## ScCu2GaO4 (space group P-3m1)
PET-OMat-S (machine-learned potential) results
Voigt–Reuss–Hill shear modulus: 42.96 GPa
Young's modulus (Voigt–Reuss–Hill average): 116.9 GPa
elastic tensor component C$_{11}$: 195.6 GPa
elastic tensor component C$_{12}$: 76.41 GPa
elastic tensor component C$_{13}$: 96.80 GPa
elastic tensor component C$_{33}$: 393.0 GPa

## Zn$_{2}$FeY$_{3}$ (space group P4/mmm)
PET-OMat-S (machine-learned potential) results
Voigt–Reuss–Hill shear modulus: 17.80 GPa
Young's modulus (Voigt–Reuss–Hill average): 47.17 GPa
elastic tensor component C$_{11}$: 76.64 GPa
elastic tensor component C$_{12}$: 23.58 GPa
elastic tensor component C$_{13}$: 32.46 GPa
elastic tensor component C$_{33}$: 74.90 GPa

## HgCd$_{4}$Te$_{5}$ (space group Imm2)
Stillinger-Weber (force field) results
Voigt–Reuss–Hill shear modulus: 18.73 GPa
Young's modulus (Voigt–Reuss–Hill average): 49.00 GPa
Poisson's ratio (Voigt–Reuss–Hill average): 0.308
longitudinal wave velocity of the polycrystalline aggregate: 3.272 km/s
S-wave velocity of the polycrystalline material: 1.723 km/s
θ$_{D}$^el: 177.2 K

## Cu$_{2}$NbHfSi$_{4}$ (space group P4mm)
PET-OMAD-S (machine-learned potential) results
Voigt–Reuss–Hill shear modulus: 86.12 GPa
Young's modulus (Voigt–Reuss–Hill average): 215.6 GPa
elastic tensor component C$_{11}$: 233.6 GPa
elastic tensor component C$_{12}$: 123.3 GPa
elastic tensor component C$_{13}$: 97.76 GPa
elastic tensor component C$_{33}$: 205.5 GPa

## ZnSrO$_{2}$ (space group P4/mmm)
SevenNet-l3i5 (machine-learned potential) results
Voigt–Reuss–Hill shear modulus: 49.75 GPa
Young's modulus (Voigt–Reuss–Hill average): 127.5 GPa
elastic tensor component C$_{11}$: 191.5 GPa
elastic tensor component C$_{12}$: 137.6 GPa
elastic tensor component C$_{13}$: 29.08 GPa
elastic tensor component C$_{33}$: 147.5 GPa

## SnGeSi$_{4}$ (space group Cm)
PBEsol results
Voigt–Reuss–Hill shear modulus: 50.33 GPa
Young's modulus (Voigt–Reuss–Hill average): 124.2 GPa
Poisson's ratio (Voigt–Reuss–Hill average): 0.234
empirically predicted hardness H$_{V}$: 7.599 GPa
longitudinal wave velocity of the polycrystalline aggregate: 6.224 km/s

## Ru$_{3}$As$_{10}$P$_{2}$ (space group P$\bar{1}$)
SevenNet-l3i5 (machine-learned potential) results
Voigt–Reuss–Hill shear modulus: 34.34 GPa
Young's modulus (Voigt–Reuss–Hill average): 93.29 GPa
highest phonon frequency at q = 0 for the cell used in the calculation: 326.7 cm^-1
energy relative to the composition-weighted average of RuP$_{4}$ and RuAs$_{4}$ in their P$\bar{1}$ forms: 21.64 meV per atom
Poisson's ratio (Voigt–Reuss–Hill average): 0.358
longitudinal wave velocity of the polycrystalline aggregate: 4.873 km/s

## VRbOBr$_{4}$ (space group C2)
PBEsol results
Voigt–Reuss–Hill shear modulus: 4.44 GPa
Young's modulus (Voigt–Reuss–Hill average): 11.33 GPa
Poisson's ratio (Voigt–Reuss–Hill average): 0.275
longitudinal wave velocity of the polycrystalline aggregate: 1.905 km/s
S-wave velocity of the polycrystalline material: 1.061 km/s
θ$_{D}$^el: 115.3 K

## Mg$_{2}$SiGeSb$_{4}$ (space group I$\bar{4}$)
SevenNet-l3i5 (machine-learned potential) results
Voigt–Reuss–Hill shear modulus: 12.51 GPa
Young's modulus (Voigt–Reuss–Hill average): 34.01 GPa
highest phonon frequency at q = 0 for the cell used in the calculation: 297.3 cm^-1
energy relative to the composition-weighted average of MgGeSb$_{2}$ and MgSiSb$_{2}$ in their I$\bar{4}$2d forms: -1.866 meV per atom
Poisson's ratio (Voigt–Reuss–Hill average): 0.360
longitudinal wave velocity of the polycrystalline aggregate: 3.727 km/s

## SbScSeSTe (space group Cm)
SevenNet-l3i5+D3(BJ) (machine-learned potential) results
Voigt–Reuss–Hill shear modulus: 15.69 GPa
Young's modulus (Voigt–Reuss–Hill average): 41.32 GPa
highest phonon frequency at q = 0 for the cell used in the calculation: 270.1 cm^-1
energy relative to the composition-weighted average of SbScSe$_{2}$Te and SbScS$_{2}$Te in their Cm forms: 10.70 meV per atom
Poisson's ratio (Voigt–Reuss–Hill average): 0.317

## AlScYN$_{3}$ (space group P3m1)
PBEsol results
Voigt–Reuss–Hill shear modulus: 122.8 GPa
Young's modulus (Voigt–Reuss–Hill average): 306.5 GPa
elastic tensor component C$_{11}$: 372.0 GPa
elastic tensor component C$_{12}$: 131.2 GPa
elastic tensor component C$_{13}$: 97.93 GPa

## BeLi$_{2}$SiSe$_{4}$ (space group I$\bar{4}$)
PET-OMAD-S (machine-learned potential) results
Voigt–Reuss–Hill shear modulus: 18.65 GPa
Young's modulus (Voigt–Reuss–Hill average): 48.76 GPa
elastic tensor component C$_{11}$: 64.90 GPa
elastic tensor component C$_{12}$: 25.15 GPa
elastic tensor component C$_{13}$: 37.00 GPa
elastic tensor component C$_{33}$: 51.79 GPa

## CuAgGeS2Te (space group Cm)
PBEsol results
Voigt–Reuss–Hill shear modulus: 22.72 GPa
Young's modulus (Voigt–Reuss–Hill average): 61.18 GPa
Poisson's ratio (Voigt–Reuss–Hill average): 0.346
longitudinal wave velocity of the polycrystalline aggregate: 4.219 km/s
S-wave velocity of the polycrystalline material: 2.046 km/s

## CuMoTiZr (space group F$\bar{4}$3m)
EAM (force field) results
Voigt–Reuss–Hill shear modulus: 47.12 GPa
Young's modulus (Voigt–Reuss–Hill average): 126.3 GPa
elastic tensor component C$_{11}$: 165.8 GPa
elastic tensor component C$_{12}$: 114.3 GPa
elastic tensor component C$_{44}$: 70.56 GPa
Poisson's ratio (Voigt–Reuss–Hill average): 0.340

## PdLaAs (space group I4$_{1}$md)
SevenNet-0 (machine-learned potential) results
Voigt–Reuss–Hill shear modulus: 20.52 GPa
Young's modulus (Voigt–Reuss–Hill average): 57.29 GPa
elastic tensor component C$_{11}$: 114.3 GPa
elastic tensor component C$_{12}$: 70.92 GPa
elastic tensor component C$_{13}$: 80.61 GPa
elastic tensor component C$_{33}$: 141.1 GPa

## AgAlCl4 (space group I-4)
PBEsol results
Voigt–Reuss–Hill shear modulus: 3.24 GPa
Young's modulus (Voigt–Reuss–Hill average): 8.30 GPa
elastic tensor component C$_{11}$: 8.93 GPa
elastic tensor component C$_{12}$: 2.87 GPa
elastic tensor component C$_{13}$: 6.38 GPa

## Pb$_{2}$MgS$_{3}$ (space group Immm)
MACE-MPA-0 (machine-learned potential) results
Voigt–Reuss–Hill shear modulus: 15.61 GPa
Young's modulus (Voigt–Reuss–Hill average): 42.65 GPa
Poisson's ratio (Voigt–Reuss–Hill average): 0.366
longitudinal wave velocity of the polycrystalline aggregate: 3.464 km/s
S-wave velocity of the polycrystalline material: 1.594 km/s
θ$_{D}$^el: 185.1 K

## In3Al2P4Sb (space group Imm2)
PBEsol results
Voigt–Reuss–Hill shear modulus: 32.91 GPa
Young's modulus (Voigt–Reuss–Hill average): 84.92 GPa
Poisson's ratio (Voigt–Reuss–Hill average): 0.290
empirically predicted hardness H$_{V}$: 4.969 GPa
longitudinal wave velocity of the polycrystalline aggregate: 5.090 km/s

## LiSr2AsO (space group P4/mmm)
SevenNet-l3i5+D3(BJ) (machine-learned potential) results
Voigt–Reuss–Hill shear modulus: 33.15 GPa
Young's modulus (Voigt–Reuss–Hill average): 81.92 GPa
elastic tensor component C$_{11}$: 101.6 GPa
elastic tensor component C$_{12}$: 22.64 GPa
elastic tensor component C$_{13}$: 31.16 GPa
elastic tensor component C$_{33}$: 91.31 GPa

## Zn$_{2}$Ba$_{4}$As$_{3}$P (space group Cm)
PBEsol results
Voigt–Reuss–Hill shear modulus: 21.08 GPa
Young's modulus (Voigt–Reuss–Hill average): 54.30 GPa
highest phonon frequency at q = 0 for the cell used in the calculation: 251.8 cm^-1
energy relative to the composition-weighted average of Ba$_{2}$ZnAs$_{2}$ and Ba$_{2}$ZnP$_{2}$ in their Ibam forms: 1.659 meV per atom
Poisson's ratio (Voigt–Reuss–Hill average): 0.288
longitudinal wave velocity of the polycrystalline aggregate: 3.636 km/s

## MoWTa$_{2}$ (space group F$\bar{4}$3m)
PET-OMAD-S (machine-learned potential) results
Voigt–Reuss–Hill shear modulus: 66.49 GPa
Young's modulus (Voigt–Reuss–Hill average): 181.8 GPa
elastic tensor component C$_{11}$: 326.3 GPa
elastic tensor component C$_{12}$: 179.0 GPa
elastic tensor component C$_{44}$: 62.13 GPa
Poisson's ratio (Voigt–Reuss–Hill average): 0.367

## TlZrS2Cl (space group P21/m)
HISS results
Voigt–Reuss–Hill shear modulus: 12.25 GPa
Young's modulus (Voigt–Reuss–Hill average): 32.43 GPa
highest phonon frequency at q = 0 for the cell used in the calculation: 339.4 cm^-1
Poisson's ratio (Voigt–Reuss–Hill average): 0.324
longitudinal wave velocity of the polycrystalline aggregate: 3.112 km/s
S-wave velocity of the polycrystalline material: 1.589 km/s

## PtTi$_{3}$S$_{4}$Se$_{2}$Te$_{2}$ (space group P1)
rVV10 results
Voigt–Reuss–Hill shear modulus: 18.35 GPa
Young's modulus (Voigt–Reuss–Hill average): 46.78 GPa
Poisson's ratio (Voigt–Reuss–Hill average): 0.275

## AlKS$_{2}$ (space group I$\bar{4}$m2)
PET-MAD-S 1.6 (machine-learned potential) results
Voigt–Reuss–Hill shear modulus: 25.01 GPa
Young's modulus (Voigt–Reuss–Hill average): 62.91 GPa
elastic tensor component C$_{11}$: 114.0 GPa
elastic tensor component C$_{12}$: 1.47 GPa
elastic tensor component C$_{13}$: 21.53 GPa
elastic tensor component C$_{33}$: 74.49 GPa